First-principles data

PBEsol predicts that Ir-site Ga (Ga_Ir) in B2 IrAl [Pm-3m] (1 out of 16) has a density of states within about 0.4 eV of the Fermi level of 0.319 states/eV per atom.